First-principles data

Q: What does HISS give for intermetallic CoAg (P2_1/m, #11) (remark: doubtful: it relaxed to a cell whose proportions differ from the given one's by over 8%; without LO-TO splitting)?
A: The highest optical phonon frequency at Γ is 214 cm⁻¹.

Task: estimate the MACE-MPA-0 (machine-learned potential) result for intermetallic Sr2PtAl (R3m, #160) (remark: without LO-TO splitting).
Answer: highest optical phonon frequency at Γ 272 cm⁻¹

Task: estimate the MACE-MPA-0 (machine-learned potential) result for ScCsTe2O8 (P-3m1) (remark: without LO-TO splitting).
Answer: highest optical phonon frequency at Γ 852 cm⁻¹

Task: estimate the PET-OMat-S (machine-learned potential) result for intermetallic NbPt2Ni (I4/mmm, #139) (remark: without LO-TO splitting).
Answer: highest optical phonon frequency at Γ 195 cm⁻¹

Task: estimate the DFT-PBEsol result for Pb2Co2Ir2ZrHf (P-4m2, #115) (remark: without LO-TO splitting).
Answer: highest optical phonon frequency at Γ 194 cm⁻¹

Task: estimate the DFT-HSE06 result for Sc2ZnGeN4 (I-42m, #121) (remark: without LO-TO splitting).
Answer: highest optical phonon frequency at Γ 726 cm⁻¹

Q: What does PET-OMAD-S (machine-learned potential) give for Ge2Si9C5 (R3m, #160) (remark: without LO-TO splitting)?
A: The highest optical phonon frequency at Γ is 915 cm⁻¹.

Task: estimate the PET-OMat-S (machine-learned potential) result for Li2HPSe4 (P1, #1) (remark: without LO-TO splitting).
Answer: highest optical phonon frequency at Γ 2191 cm⁻¹

Q: What does MACE-MPA-0 (machine-learned potential) give for the chromium nickel antimonide CrNi6Sb (P4/mmm, #123) (remark: without LO-TO splitting)?
A: The highest optical phonon frequency at Γ is 240 cm⁻¹.

Task: estimate the SevenNet-l3i5 (machine-learned potential) result for the barium scandium selenide Ba2ScSe4 (I4/mmm, #139) (remark: without LO-TO splitting).
Answer: highest optical phonon frequency at Γ 263 cm⁻¹

Q: What does PET-OMat-S (machine-learned potential) give for intermetallic SrAuCu4 (P-6m2, #187) (remark: without LO-TO splitting)?
A: The highest optical phonon frequency at Γ is 219 cm⁻¹.

Q: What does EAM (force field) give for intermetallic Ni2AgCu4 (Imm2, #44) (remark: without LO-TO splitting)?
A: The highest optical phonon frequency at Γ is 273 cm⁻¹.

Q: What does GFN1-xTB (tight binding) give for Al6NP4As (P3m1, #156) (remark: without LO-TO splitting)?
A: The highest optical phonon frequency at Γ is 528 cm⁻¹.

Task: estimate the PET-OMat-S (machine-learned potential) result for UBC (uranium borocarbide) (Cmcm, #63) ((001)-plane biaxial strain: +2.4%, cell clamped out of plane) (remark: without LO-TO splitting).
Answer: highest optical phonon frequency at Γ 898 cm⁻¹

Q: What does DFT-PBEsol give for the barium bismuth oxide Ba4BiO6 (R-3c, #167) (remark: without LO-TO splitting)?
A: The highest optical phonon frequency at Γ is 452 cm⁻¹.

Task: estimate the DFT-HSE06 result for intermetallic Sr5Cd (P4/mmm, #123) (remark: without LO-TO splitting).
Answer: highest optical phonon frequency at Γ 103 cm⁻¹